Calculated properties

r2SCAN+rVV10 on r2SCAN geometries run on gold interstitial in amorphous La2O3, mean of per-cell minimum-energy sites (remark: not checked against measurements; a learned potential made the glass; a charge between them is left out, as it didn't stay on the guest) finished: transition level (+3/+1) above Ev = 0.57 eV
rev-vdW-DF2 run on C-on-S substitutional defect in unsupported monolayer 2H-WS2 subjected to 2% equibiaxial compression (remark: such values missed their lab check) finished: acceptor level (0/−1) above Ev = 1.14 eV, acceptor level (0/−1) below Ec = 0.74 eV, ε(0/-1) vs. vacuum = -4.71 eV, double acceptor level (−1/−2) above Ev = 2.43 eV, double acceptor level (−1/−2) below Ec = -0.56 eV, ε(-1/-2) vs. vacuum = -3.41 eV
DD-RSH-CAM run on cubic La2O3 in Ia-3, In on La's site, on the 8a site with 6 O neighbours at a mean 2.45 Å (remark: r2SCAN misplaces the host's 4f levels; the carriers may be the host's own; a charge may not be stable; the host's gap may be too wide) finished: transition level (+2/0) above Ev = 1.74 eV, transition level (+2/0) below Ec = 4.47 eV
DD-RSH-CAM run on ordered In0.25Al0.75P in No. 215, Sr dopant on an In site, atomically ordered alloy (remark: this method missed its lab check) finished: transition level (+2/0) above Ev = 0.38 eV, transition level (+2/0) below Ec = 2.16 eV, acceptor level (0/−1) above Ev = 0.76 eV, acceptor level (0/−1) below Ec = 1.78 eV
r2SCAN with HSE06 band edges run on ordered AlSb0.125As0.875 in No. 216, W at an interstitial site, atomically ordered alloy (remark: a lower state may be missing; spin-orbit coupling matters here, and is left out; less sure for a partly filled d or f shell) finished: double donor level (+2/+1) above Ev = 0.37 eV, double donor level (+2/+1) below Ec = 1.28 eV, donor level (+1/0) above Ev = 1.06 eV, donor level (+1/0) below Ec = 0.60 eV
r2SCAN with HSE06 band edges run on zinc-blende cadmium sulfide in No. 216, Re dopant on a Cd site (remark: spin-orbit coupling matters here, and is left out; less sure for a partly filled d or f shell) finished: double donor level (+2/+1) above Ev = 1.04 eV, double donor level (+2/+1) below Ec = 1.06 eV
DD-PBE0 on r2SCAN geometries run on an extra Rh atom in amorphous GeO2, mean over cells' lowest sites (remark: not checked against measurements; a learned potential made the glass; this method may prefer other sites) finished: double donor level (+2/+1) above Ev = 3.78 eV, donor level (+1/0) above Ev = 5.10 eV
DD-RSH-CAM run on yttrium aluminum garnet (YAG), Fe at an interstitial site (remark: a lower state may be missing; less sure for a partly filled d or f shell; the host's gap may be too wide; this method missed its lab check) finished: acceptor level (0/−1) above Ev = 7.73 eV, acceptor level (0/−1) below Ec = 0.35 eV
r²SCAN run on extra Rh atom in borophosphosilicate glass at a 3:2:14 ratio of B to P to Si, mean of per-cell minimum-energy sites (remark: not checked against measurements; the glass is a bond-switching model; inside a band) finished: triple donor level (+3/+2) above Ev = -0.95 eV
r2SCAN+rVV10 with HSE06 band edges run on orthorhombic Sb2Se3 in Pnma, vanadium (V, which isn't a vacancy) on Sb's site, on the 4c site with 5 Se neighbours at a mean 2.84 Å (remark: less sure for a partly filled d or f shell; a charge may not be stable; this method missed its lab check) finished: double donor level (+2/+1) above Ev = 0.28 eV, double donor level (+2/+1) below Ec = 1.13 eV
r2SCAN+rVV10 with HSE06 band edges run on ordered In0.75Al0.25As in No. 215, Ag dopant on an In site, atomically ordered alloy (remark: spin-orbit coupling matters here, and is left out; less sure for a partly filled d or f shell; a charge may not be stable) finished: double acceptor level (−1/−2) above Ev = 0.84 eV, double acceptor level (−1/−2) below Ec = 0.20 eV
DD-RSH-CAM run on tungsten trioxide in No. 14, Cd dopant on a W site finished: transition level (0/−4) above Ev = 2.28 eV, transition level (0/−4) below Ec = 1.58 eV